Simulation summary

* tetragonal MgRuO4 (I41/a): SevenNet-0 (machine-learned potential) enthalpy of formation -1.37 eV atom⁻¹
* tetragonal SrMg2Ag2 (I4/mmm): rev-vdW-DF2 (remark: doubtful: it includes the strain energy of another functional's geometry) enthalpy of formation -0.26 eV atom⁻¹
* Ru3GaC (Pm-3m): r2SCAN+rVV10 enthalpy of formation 0.06 eV atom⁻¹
* monoclinic Pb5SnTe6 (C2/m): r2SCAN enthalpy of formation -0.47 eV atom⁻¹
* monoclinic Fe3Co2 (C2/c): BEEF-vdW (remark: doubtful: it includes the strain energy of another functional's geometry) enthalpy of formation 0.23 eV atom⁻¹
* MgCd2HgS4 (P3m1): PBEsol+D3 enthalpy of formation -0.82 eV atom⁻¹
* cubic Pt7Ge (Fm-3m): PET-OMat-S (machine-learned potential) enthalpy of formation -0.15 eV atom⁻¹
* trigonal Ta2MoO6 (P-31m): revTPSS (remark: doubtful: it includes the strain energy of another functional's geometry) enthalpy of formation -2.21 eV atom⁻¹
* cubic BrI (F-43m): LDA (remark: doubtful: it includes the strain energy of another functional's geometry) enthalpy of formation 0.17 eV atom⁻¹; vs measured: BrI (Cmc21): formation enthalpy = -2.5 kcal/mol (from solid iodine and liquid bromine, calorimetry)
* monoclinic Rb2YBiS4 (P2/m): PET-OMAD-S (machine-learned potential) enthalpy of formation -1.37 eV atom⁻¹
* orthorhombic Ta4Co3Ir3Al6 (Fmm2), Fmm2 ordering, 75% unlike pairs: PET-OMat-S (machine-learned potential) enthalpy of formation -0.36 eV atom⁻¹
* HfTi3Sn2 (P-3m1): r2SCAN enthalpy of formation -0.32 eV atom⁻¹
* monoclinic C5H5FAtN (P21/m): r2SCAN+D3(BJ) enthalpy of formation -0.27 eV atom⁻¹
* hexagonal Na2TaVS4 (P-62m): HSE06 enthalpy of formation -1.24 eV atom⁻¹
* Mg2Cd3SeTe4 (I4mm): r2SCAN-L (remark: doubtful: it includes the strain energy of another functional's geometry) enthalpy of formation -0.63 eV atom⁻¹
* ZrMoVN3 (Imm2): PBEsol enthalpy of formation -0.90 eV atom⁻¹